First-principles data

## IrHf2Mg [Fm-3m, no. 225]
DFT-HSE06 results
density of electronic states g(E) within roughly 0.2 eV on either side of the Fermi level: 0.809 states/eV per atom
average Fermi velocity: 2.959 10⁵ m/s

## Al4Sc3Ge2 [P-62m, no. 189], at the lattice parameters of Y3Al4Ge2
AM05 results
density of electronic states g(E) within roughly 0.2 eV on either side of the Fermi level: 0.585 states/eV per atom